Computed values

CdZnTe₂ (space group P4̄m2, no. 115), substitutional indium impurity at the zinc site, 12.5% In doping, -2% biaxial strain in the (001) plane by PBE+D3 -> theoretical largest gap near EF 0.524 eV, theoretical occupied-unoccupied gap 0.000 eV
SrCaZnWO₆ (space group Pc, no. 7) by PET-OMAD-S (machine-learned potential) -> mean atomic volume 12.0 A^3/atom
PtPdTe₄ (space group P2₁/c, no. 14) by PET-OMAD-S (machine-learned potential) -> bulk modulus 89 GPa
Co2FeSi (space group Fm-3m), (110) surface, 3.9 Å film by SevenNet-l3i5 (machine-learned potential) -> surface formation energy 2.00 J/m²